When the (100) surface of VNbO4 (space group P-421m) (9.4 Å film) is calculated with vdW-DF, the EA is 5.11 eV.
When neutral oxygen in an interstitial position (O$_\text{i}$) in W$_2$VCN$_2$ (space group P3m1) (24-atom supercell) is calculated with rMGGAC, the electronic DOS in a window of about ±0.4 eV centered on the Fermi energy is 0.339 states/eV per atom.